Simulation summary

Sr2In3Bi2 (C2/m) by DFT-PBEsol → lattice constant a 11.60 Å, lattice constant b 5.225 Å, lattice constant c 7.433 Å, density 7.151 g/cm³, mean distance to the nearest neighbour 3.128 Å, β of the conventional cell 104.8 °
WMoS4, Mo-site vanadium in a sheet, site fraction 1/6 by DFT (r2SCAN) → lattice constant a 3.186 Å, lattice constant b 5.520 Å, height between the outermost atoms 3.109 Å, mean distance from the doped site to its 6 nearest neighbours 2.358 Å, change in area per atom 0.195 %